We ran WC on cubic ClFH$_8$N$_2$ (F$\bar{4}$3m, cubic) and found that its volume per atom is 7.6 Å^3/atom. When BaPbIrGe2 (I4mm) is calculated with DFT (r2SCAN), the volume per atom is 23.8 Å^3/atom. When tetragonal BiPd$_6$Zr (P4/mmm, tetragonal) is calculated with BEEF-vdW, the volume per atom is 17.5 Å^3/atom. When rhombohedral Co$_6$Nb$_7$ (R$\bar{3}$m, rhombohedral) (uniaxial strain ∥ [1$\bar{1}$00]: +1%) is calculated with DFT (PBEsol), the volume per atom is 13.9 Å^3/atom. We ran DFT (PBEsol) on orthorhombic Cd$_4$MgTe$_7$Zn$_2$ (Imm2, orthorhombic) and found that its volume per atom is 32.2 Å^3/atom. We ran hybrid DFT (HSE06) on triclinic Ag$_2$BaSe$_3$SnTe (P1, triclinic) (ε$_{biax}$ = -1% in the (001) plane) and found that its volume per atom is 30.0 Å^3/atom. We ran MACE-MPA-0 (machine-learned potential) on tetragonal ordered ZnS$_{0.5}$Se$_{0.5}$ (P$\bar{4}$m2, tetragonal) and found that its volume per atom is 21.9 Å^3/atom. When orthorhombic Ag$_2$CaS$_4$Si (Pmn2$_1$, orthorhombic) is calculated with PET-OMAD-S (machine-learned potential), the volume per atom is 22.3 Å^3/atom. We ran DFT (r2SCAN) on tetragonal CaCdO$_2$ (P4/nmm, tetragonal) and found that its volume per atom is 13.4 Å^3/atom. We ran MACE-MPA-0 (machine-learned potential) on Ba2Bi2O5 (Ima2) and found that its volume per atom is 20.4 Å^3/atom. We ran MS-B86bl on tetragonal Al$_4$CoNi$_2$W (P4/mmm, tetragonal) and found that its volume per atom is 12.8 Å^3/atom. When MgHgZnS3 (Imm2) is calculated with SevenNet-l3i5+D3(BJ) (machine-learned potential), the volume per atom is 22.4 Å^3/atom.